Calculated properties

compound	space group	system	method	calculated band-gap energy [eV]	experimental value
La₂InSi	P4/mmm, tetragonal	-	r²SCAN	0.0	-
ordered Ge₀.₅Si₀.₅C	P6̄m2, hexagonal	-	rev-vdW-DF2	1.5	-
aluminum phosphide	P4₂/mnm, tetragonal	(100) in-plane biaxial strain of +1%	HSE	2.4	unstrained AlP (F-43m): band gap = 2.45 eV (300 K, indirect)
beta-zinc molybdate	-	(100) in-plane biaxial strain of -4.5%	vdW-DF-cx	2.3	unstrained ZnMoO4 (wolframite, P2/c): band gap = 3.22 eV
Pb2CdSn3Se6	C2/m	on the lattice of Pb2CdSn3S6	HSE	0.3	-
ordered TaW₀.₅Mo₀.₅C₂	P3m1, trigonal	-	MS-PBEl	0.0	-
Ba2SrPbSe4	P2/m	+0.75% biaxial strain in the (001) plane	B3PW91	3.3	-
Li₂CdSnBr₆	R3, rhombohedral	(101̄0) in-plane biaxial strain of +0.75%	HSE	3.3	-
SrCaGe	F4̄3m, cubic	with the lattice vectors of SrCaSi	LDA	0.3	-
Al₆P₃As₂Sb	P3m1, trigonal	-	r²SCAN	0.7	-
Ge3O4	P21/c	+1.5% uniaxial strain along [001], other dimensions held	HSE	3.2	-
RbSiH₂	C2, monoclinic	+2% equibiaxial strain in (100), other strain components zero	MS0	2.6	-